compound & space group & system & functional & result & experimental value \\
\hline
Hf$_2$S (dihafnium sulfide) & P6$_3$/mmc, #194 & (10-10) face, 8.8 Å thick film & DFT (PBE) & mean distance to the nearest neighbour 2.579 Å; distance between the film's outermost nuclei 7.572 Å; shortest distance between two atoms 2.529 Å & - \\
rhombohedral BiFeO3 & R3c & neutral O interstitial, 30-atom cell & RPBE & net spin moment of the cell 0.000 μB; largest spin moment on one atom 3.729 μB & - \\
TaWO$_4$(010) surface & Cmmm, #65 & 10.6 Å thick film & DFT (PBE) & surface energy 1.4 J/m2 & - \\
copper(II) aluminate spinel & - & - & DFT (PBEsol) & lattice constant a 8.112 Å; density 4.517 g/cm³; mean distance to the nearest neighbour 1.925 Å; mean distance from Cu to its 4 nearest neighbours 1.956 Å & a = 8.079 Å (spinel, quenched from 1173 K, X-ray diffraction), density = 4.55 g/cm³ (spinel, X-ray density) \\